## the gas-phase reaction HfCl4(OH2) → HfCl4 + H2O
ωB97M(2)//PBE0-D3(BJ) results
remark: not checked against measurements
ΔH_diss(298 K) of the bond: 62.6 kJ/mol

## the reaction CuI* + Si(CH3)3* → Cu* + SiI(CH3)3* on Cu(111)
RPBE//rev-vdW-DF2 results
remark: close to its periodic image, so may depend on the cell's size; the saddle is only one stage's, and another may be higher; DFT didn't follow the whole path
transition-state energy relative to the separately adsorbed reactants: 1.28 eV

## reaction Ti(C6H6)2* → Ti(cyclo[CCHCHCHCHCH])(C6H6)* + H* on Al-terminated γ-TiAl(110)
RPBE//rev-vdW-DF2 results
remark: may include the slab's own magnetism; the barrier may be too low, as DFT didn't follow the whole path; the reactant is unbound in this method, so this means little
reaction barrier measured from the adsorbed reactant: 0.86 eV

## isolated Hf⁰–Ir⁰ atom pair, lowest-energy electronic state found
scalar-relativistic r2SCAN results
ΔE from the lowest to the next-lowest electronic configuration found at R = 0.45 Å: 0.59 eV
ΔE from the lowest to the next-lowest electronic configuration found at R = 0.5 Å: 0.11 eV
ΔE from the lowest to the next-lowest electronic configuration found at R = 0.6 Å: 0.75 eV
ΔE from the lowest to the next-lowest electronic configuration found at R = 0.7 Å: 0.80 eV
ΔE from the lowest to the next-lowest electronic configuration found at R = 0.8 Å: 0.65 eV
ΔE from the lowest to the next-lowest electronic configuration found at R = 0.9 Å: 0.15 eV

## oxygen-doped InAs (F-43m) with a dopant concentration of 6.6×10²⁰ atoms/cm³ (3.7% of the arsenic replaced), periodic supercell, dopant charge state q = 0, undoped r2SCAN+rVV10 cell parameters, site point group -43m
DFT-r2SCAN results
remark: not checked against measurements
mean nearest-neighbour distance of oxygen: 2.336 angstrom
off-site displacement of the oxygen atom: 0.00 angstrom
mean NN distance dNN of the replaced atom (undoped host): 2.634 angstrom

## Si(111), with one H on each top Si atom, etch step (*Si)GeF3 + HF(g) → *SiH + GeF4(g) (HF breaking the last Ge-Si back bond), 1.15 nm² cell
HSE06-D3(BJ)//r2SCAN+rVV10 with a CCSD(T) cluster correction results
remark: not checked against measurements
E_ads of the reactant (negative if bound): -0.28 eV
ΣE(isolated products) − ΣE(isolated reactants): 0.34 eV
reaction energy before product desorption (relative to isolated reactants): 0.15 eV
desorption energy of the gas-phase product: 0.19 eV

## rutile SnO₂ (space group P4₂/mnm), Co_{Sn}
DFT-HSE06 results
remark: a charge may not be stable; the carriers may be the host's own; a further charge may be stable; this method missed its lab check
maximum stable charge state, q_max: 3 e

## amorphous In-Ga oxide (In:Ga = 2:1), In atom (bonded to 6 O; 3.98 Å from the defect) at interstitial H (charge -1; as a hydroxyl; nearest metals Ga at 2.4 Å, In at 2.4 Å, Ga at 2.4 Å, In at 2.7 Å and Ga at 2.7 Å)
LAK on r2SCAN geometries results
remark: such values missed their lab check, which had only other elements; a learned potential made the glass; the structure isn't a minimum in HSE06; metals trap two of the electrons, and in HSE06 such forms are almost never as stable as charge +1
nuclear quadrupole interaction constant C_Q(¹¹⁵In): -86 MHz

## amorphous SiO₂ with 4.1 OH/nm², reaction CHO2* + H2O → HCOOH + OH* at a full inhibitor layer of HCOOH (bound by HCOOH + OH* → CHO2* + H2O; 4.1 per nm²), 1.45 nm² supercell
rev-vdW-DF2//r2SCAN+rVV10 results
remark: r2SCAN+rVV10 missed its lab check on layers' densities and losses; one patch of a glass that a learned potential made; the reference surface relaxed to a lower form; the slab has a lower form
Ea from the adsorbed state: 0.33 eV
apparent activation energy relative to the separated reactants: -0.18 eV
E(adsorbed products) − E(separated reactants): -0.74 eV
ΔEr for non-interacting reactants going to non-interacting products: -0.30 eV
by-product desorption energy: 0.44 eV

## first transition state in the aqueous cleavage of the Si-N bond of Si(NHSiH3)2F-NHSiH3 (a cluster model of silicon nitride) by water (helped by ethylenediamine), 3 further explicit waters, etchant at 1 mol/L, associative path; at this point: Si-O forms
ωB97M-V/SMD//B3LYP-D4 results
Wiberg bond index (WBI) for the Si-N bond to the departing group: 0.77
intrinsic atomic orbital (IAO) charge on the Si center: 1.81 e
q_IAO(leaving N): -1.19 e
Wiberg bond index (WBI) for the incipient Si–O bond: 0.15

## Mo (space group Im-3m), N interstitial at the 1/2⟨111⟩ screw dislocation, 1/2⟨111⟩ dislocation, line along ⟨111⟩, one defect every 8.1 Å along the dislocation
DFT-PBEsol results
dNN(N) in the bulk: 1.93 angstrom
Löwdin partial charge of N in bulk material: -0.64 e

## aqueous cleavage of the Si-Cl bond of Si(OSiH3)2(OH)-Cl (a cluster model of SiO2 with leftover Cl) by acid hydrolysis with H3O⁺, 3 extra explicit H2O, [etchant] = 1 M, associative pathway
ωB97M-V/SMD//B3LYP-D4 results
remark: this method missed its lab check; probably too high, as the hydronium must stay beside the bond
Gibbs free energy of association of the separated reactants into the reactant complex at 25 °C: 38.7 kJ/mol
first transition-state free energy referenced to the reactants at infinite separation (silicon–oxygen bond formation, 25 °C): 64.6 kJ/mol
Gibbs energy of the addition intermediate at 25 °C measured from the isolated reactants: 57.5 kJ/mol
ΔG(TS2, Si–Cl cleavage + H transfer) vs. separated reactants at 25 °C: 69.6 kJ/mol
ΔG of the product complex vs. separated reactants (25 °C): 31.6 kJ/mol

## reaction GeO₂(g) → GeO(g) + O(g)
B2GP-PLYP-D3(BJ)//ωB97X-D3(BJ) results
remark: not checked against measurements
dissociation energy at 0 K: 2.95 eV

## hydrogenated amorphous SiCN with 39 atomic percent hydrogen (simulated as Si₃₆N₂₂C₂₈H₅₄), reaction Si-C + CH3OH → Si-OCH3 + H-C of one molecule with one Si-C bond, one bond chosen for a low TS, 1.92 Å long, coordination 2 N + 2 C at the attacked Si and 1 H + 3 Si at the leaving C, angles to the bond at that C 93°, 102°, 146°
r2SCAN+rVV10 results
remark: this method missed its lab check on reaction energies; the glass is a bond-switching model
G(products) − G(reactants) at 25 °C with each gas at 1 bar: -0.49 eV
G(products) − G(reactants) at 400 °C with each gas at 1 bar: 0.18 eV
G(products) − G(reactants) at 900 °C with each gas at 1 bar: 1.04 eV

## non-crystalline InGaZnO₄, O atom (bonded to 2 In and 2 Ga; 2.67 Å from the defect) at an O vacancy holding one H (charge -1; as H on metal; the missing O was bonded to 1 In, 1 Ga and 1 Zn; nearest metals In at 1.9 Å, Ga at 2.1 Å, Zn at 2.1 Å, Ga at 2.8 Å and Ga at 3.2 Å)
LAK on r2SCAN geometries results
remark: such values missed their lab check; a learned potential made the glass; it may ionize in a larger cell; metals trap two of the electrons, and in HSE06 such forms are almost never as stable as charge +1
nuclear quadrupole coupling constant C_Q of ¹⁷O: 2.41 MHz

## a free-standing (101) film of 5 cation layers cut from tetragonal (P42/nmc) HfO2, indexed on a 3.6 × 3.6 × 5.2 Å cell, with 6 H2O taken up on each face per 45 Å² cell
r2SCAN+rVV10 results
remark: not checked against measurements
E_rel w.r.t. monoclinic P21/c bulk and H₂O(g) at 0 K: -112.8 meV per cation
energy of the parent bulk crystal relative to the bulk monoclinic (P21/c) phase: 127.8 meV per cation